Formula  Space group  Case  Functional  Remark  Result  experiment
Co2(PO4)F  I4_1/amd  transition: Néel  r²SCAN+U fit to orders  -  θ_CW (fit to energies of magnetic configurations) -41 K; spin-wave bandwidth from exchange constants fitted to magnetic orderings 13 meV; magnon velocity v_m by energy-mapping analysis 4.2 km s⁻¹  Co2(PO4)F (phase not stated): Curie-Weiss temperature = -53 K (Curie-Weiss fit above about 100 K, magnetic susceptibility)
FeAl3O6  R32  -  r²SCAN+U  -  G-modulus 138 GPa; elastic modulus (E) 349 GPa  -
Al5MoN4  P3m1  -  r2SCAN  -  total magnetic moment per atom 0.00 μB per atom  -
Na2FeF6  P-31m  -  r²SCAN+U  the magnetic order is undecided  total magnetic moment per atom 0.00 μB per atom  -